Simulation summary

[transition-state theory on rev-vdW-DF2//r²SCAN+rVV10] non-crystalline SiO2 with 4.1 surface OH groups per square nanometer, tetrakis(dimethylamido)zirconium adsorbed, 1.45 nm² cell (remark: not checked against measurements; one patch of a glass that a learned potential made; the slab has a lower form): Arrhenius activation energy for molecular desorption (250 °C) = 1.18 eV, log10(k_des/s⁻¹) for molecular desorption at 150 °C = 7.1, log10(k_des/s⁻¹) for molecular desorption at 250 °C = 9.8, log10(k_des/s⁻¹) for molecular desorption at 350 °C = 11.6, log10(k_des/s⁻¹) for molecular desorption at 450 °C = 12.9
[transition-state theory on HSE06-D3(BJ)//r²SCAN+rVV10] amorphous Si3N4 with 4.3×10¹⁴ cm⁻² NH2 and 4.3×10¹⁴ cm⁻² NH, 1-octanethiol adsorbed, 2.33 nm² cell (remark: not checked against measurements; one patch of a glass that a learned potential made; the slab has a lower form): Arrhenius activation energy for molecular desorption (250 °C) = 1.10 eV, log10(k_des/s⁻¹) for molecular desorption at 150 °C = 6.1, log10(k_des/s⁻¹) for molecular desorption at 250 °C = 8.7, log10(k_des/s⁻¹) for molecular desorption at 350 °C = 10.4, log10(k_des/s⁻¹) for molecular desorption at 450 °C = 11.6